Calculated properties

rev-vdW-DF2 run on P replacing one Ni atom in the topmost atomic layer of the Ni-terminated (100) surface of δ-Ni₂Si, cell edges b₀ < a₀ < c₀ (remark: this method missed its lab check on pure metals; metastable, as the impurity lies lower away from the site) finished: seg. energy (ref. like site at depth 4.4 Å, negative favors this site) = -2.33 eV
RPBE on rescaled rev-vdW-DF2 geometries run on O in place of one Rh atom 2.3 Å below the Al/Rh-terminated RhAl(110) surface, O relaxes off the site (remark: the same calculation in rev-vdW-DF2 missed its lab check on pure metals; metastable, as the impurity lies over 1 eV lower away from the site; reference state: run without spin, though it may be magnetic) finished: seg. energy (ref. like site at depth 4.3 Å, negative favors this site) = -0.46 eV
HSE06 on r2SCAN geometries run on hexagonal zinc monoxide (P6₃mc), substitutional Cd on the Zn site at the (101̄0) IDB*, charge state 0 (remark: not checked against measurements) finished: E_seg at the site nearest the fault plane, negative for binding = -0.018 eV
PBEsol on r2SCAN geometries run on cubic scandium trialuminide (Pm3̄m), hafnium on the scandium sublattice at an SISF on (111), R = 1/3[1̄1̄2] (remark: not checked against measurements) finished: E_seg at the site nearest the fault plane, negative for binding = 0.078 eV, segregation energy at the lowest-energy site near the fault (negative = bound) = 0.013 eV
PBEsol on r2SCAN geometries run on cubic zinc monoselenide (F4̄3m), Al_Zn at the (111) CTB, rotational twin, charge state +1 (remark: not checked against measurements) finished: dopant segregation energy at the site closest to the fault plane, taken from the side of the polar fault with the lower dopant energy, negative values meaning segregation is favored = 0.005 eV, minimum segregation energy over sites near the planar fault, for the side of the polar fault on which the defect has the lower energy, negative if bound to the fault = -0.011 eV
r2SCAN run on Ru (P63/mmc), Sc on Ru's site at the I1 stacking fault on (0001) (remark: not checked against measurements; the reference site may not be converged) finished: E_seg at the site nearest the fault plane, negative for binding = -0.381 eV
PBEsol on rescaled r2SCAN geometries (VASP) run on cubic aluminum monophosphide (F4̄3m), Zn substituting for Al at an intrinsic stacking fault (ISF) on (111), charge state -1 (remark: not checked against measurements; uncertain by about 0.005 eV from the potential step across the fault) finished: dopant segregation energy at the site closest to the fault plane, taken from the side of the polar fault with the lower dopant energy, negative values meaning segregation is favored = 0.036 eV, minimum segregation energy over sites near the planar fault, for the side of the polar fault on which the defect has the lower energy, negative if bound to the fault = -0.003 eV
PBEsol on rescaled r2SCAN geometries (VASP) run on BP (F-43m), Al on B's site at the coherent twin boundary on (111), a rotation twin, charge 0 (remark: not checked against measurements) finished: E_seg at the site nearest the fault plane, negative for binding = -0.091 eV, segregation energy at the lowest-energy site near the fault (negative = bound) = -0.103 eV
PBEsol on r2SCAN geometries run on hexagonal gallium mononitride (P6₃mc), substitutional Mn on the Ga site at the (101̄0) IDB*, charge state -1 (remark: not checked against measurements) finished: E_seg at the site nearest the fault plane, negative for binding = -0.079 eV
PBEsol on r2SCAN geometries run on hexagonal rhenium (P6₃/mmc), Y replacing Re at the I2 fault, (0001) plane, (remark: not checked against measurements) finished: E_seg at the site nearest the fault plane, negative for binding = -0.825 eV
r2SCAN (VASP) run on InP (F-43m), As on P's site at the coherent twin boundary on (111), a rotation twin, charge 0 (remark: not checked against measurements) finished: E_seg at the site nearest the fault plane, negative for binding = -0.001 eV
HSE06 on r2SCAN geometries (VASP) run on GaAs (F-43m), Sb on As's site at the intrinsic stacking fault on (111), charge 0 (remark: not checked against measurements) finished: E_seg at the site nearest the fault plane, negative for binding = -0.023 eV
r2SCAN+rVV10 on rescaled rev-vdW-DF2 geometries run on Hf-doped Ti(0001) (one substitutional dopant, site 2.2 Å below the surface) (remark: the same calculation in rev-vdW-DF2 missed its lab check on pure metals; magnetic, but relaxed without spin; reference state: magnetic, but relaxed without spin) finished: seg. energy (ref. like site at depth 4.5 Å, negative favors this site) = 0.05 eV
RPBE on r2SCAN geometries run on Cu (Fm-3m), Nb on Cu's site at the coherent twin boundary on (111) (remark: not checked against measurements) finished: E_seg at the site nearest the fault plane, negative for binding = 0.047 eV, segregation energy at the lowest-energy site near the fault (negative = bound) = -0.004 eV
rev-vdW-DF2 run on Mg substituting for one Si atom at a depth of 1.5 Å in Si-terminated IrSi(011), cell edges b₀ < a₀ < c₀ (remark: this method missed its lab check on pure metals; reference state: a whole plane shifted sideways, so it may depend on the slab's size) finished: seg. energy (ref. like site at depth 4.5 Å, negative favors this site) = 0.09 eV
PBEsol on r2SCAN geometries run on cubic wolfram (Im3̄m), Y_W at the unstable stacking fault along the 1/2[111̄] slip path on (112) (remark: not checked against measurements) finished: E_seg at the site nearest the fault plane, negative for binding = -0.866 eV
PBEsol on r2SCAN geometries run on Rh (Fm-3m), Nb on Rh's site at the intrinsic stacking fault on (111) (remark: not checked against measurements) finished: E_seg at the site nearest the fault plane, negative for binding = -0.190 eV
r2SCAN run on cubic ruthenium monoaluminide (Pm3̄m), Si_Ru at the (110) APB, fault vector 1/2[11̄1], slid laterally off the ideal configuration (remark: not checked against measurements; the reference site may not be converged) finished: E_seg at the site nearest the fault plane, negative for binding = -0.143 eV
RPBE on r2SCAN geometries run on cubic iridium (Fm3̄m), Ti_Ir at the (111) CTB (remark: not checked against measurements; the reference site may not be converged) finished: E_seg at the site nearest the fault plane, negative for binding = -0.110 eV, segregation energy at the lowest-energy site near the fault (negative = bound) = -0.140 eV
r2SCAN run on cubic indium monoarsenide (F4̄3m), Bi_As at the (110) APB, after a lateral shift from the ideal structure, charge state 0 (remark: not checked against measurements; the reference site may not be converged) finished: E_seg at the site nearest the fault plane, negative for binding = -0.272 eV
PBEsol on rescaled r2SCAN geometries (VASP) run on Si (Fd-3m), Se on Si's site at the coherent twin boundary on (111), charge 0 (remark: not checked against measurements) finished: E_seg at the site nearest the fault plane, negative for binding = 0.025 eV, segregation energy at the lowest-energy site near the fault (negative = bound) = -0.124 eV
r2SCAN run on Zr (P63/mmc), Fe on Zr's site at the I2 stacking fault on (0001) (remark: not checked against measurements) finished: E_seg at the site nearest the fault plane, negative for binding = -0.102 eV, segregation energy at the lowest-energy site near the fault (negative = bound) = -0.126 eV
r2SCAN (VASP) run on hexagonal carborundum (P6₃mc), H occupying an interstitial site at a (3,1)-type single Shockley fault lying in the (0001) plane, 4H polytype, Zhdanov notation read towards the Si face, charge state +1 (remark: not checked against measurements; a relaxation didn't converge; uncertain by about 0.005 eV from the potential step across the fault) finished: energy of segregation from the guest's lower-energy side of the polar fault to its preferred site within or next to the fault (negative when bound) = 0.004 eV
RPBE on rescaled rev-vdW-DF2 geometries run on one niobium atom incorporated on the titanium sublattice of C54-type TiSi₂ at 1.0 Å below the silicon-terminated (111) face, cell edges a₀ < b₀ < c₀ (remark: the same calculation in rev-vdW-DF2 missed its lab check on pure metals; the clean surface is partly reconstructed; reference state: run without spin, though it may be magnetic) finished: seg. energy (ref. like site at depth 4.7 Å, negative favors this site) = 0.15 eV
r2SCAN run on cubic aluminium arsenide (F4̄3m), Li_i at a (110) anti-phase boundary (APB), after a lateral shift from the ideal structure, charge state +1 (remark: not checked against measurements) finished: defect–fault interaction energy at the energetically preferred fault site, negative if attractive = 0.065 eV, segregation energy at the lowest-energy site near the fault (negative = bound) = -0.014 eV
PBEsol on rescaled r2SCAN geometries (VASP) run on Ge (Fd-3m), Bi on Ge's site at the intrinsic stacking fault on (111), charge 0, with its carrier, as in a heavily doped crystal (remark: not checked against measurements) finished: E_seg at the site nearest the fault plane, negative for binding = -0.077 eV
PBEsol on r2SCAN geometries run on Ag (Fm-3m), Pb on Ag's site at the top of the slip by 1/6[11-2] on (111) (remark: not checked against measurements) finished: E_seg at the site nearest the fault plane, negative for binding = -0.098 eV
rev-vdW-DF2 run on In in place of one Si atom 3.0 Å below the Co/Si-terminated CoSi(100) surface (remark: this method missed its lab check on pure metals) finished: seg. energy (ref. like site at depth 4.4 Å, negative favors this site) = -0.07 eV
HSE06 on r2SCAN geometries run on hexagonal indium mononitride (P6₃mc), C substituting for N at the I1 intrinsic stacking fault on (0001), charge state -1 (remark: not checked against measurements) finished: dopant segregation energy at the site closest to the fault plane, taken from the side of the polar fault with the lower dopant energy, negative values meaning segregation is favored = -0.015 eV
HSE06 on r2SCAN geometries run on cubic gallium monophosphide (F4̄3m), C substituting for P at an intrinsic stacking fault (ISF) on (111), charge state -1 (remark: not checked against measurements) finished: dopant segregation energy at the site closest to the fault plane, taken from the side of the polar fault with the lower dopant energy, negative values meaning segregation is favored = 0.049 eV, minimum segregation energy over sites near the planar fault, for the side of the polar fault on which the defect has the lower energy, negative if bound to the fault = 0.005 eV
r2SCAN run on hexagonal osmium (P6₃/mmc), P replacing Os at the I2 fault, (0001) plane, (remark: not checked against measurements; the reference site may not be converged; a lower structure may be missing) finished: E_seg at the site nearest the fault plane, negative for binding = -0.597 eV
RPBE on r2SCAN geometries run on Ta (Im-3m), W on Ta's site at the top of the slip by 1/2[1-11] on (110) (remark: not checked against measurements) finished: E_seg at the site nearest the fault plane, negative for binding = 0.196 eV, segregation energy at the lowest-energy site near the fault (negative = bound) = -0.002 eV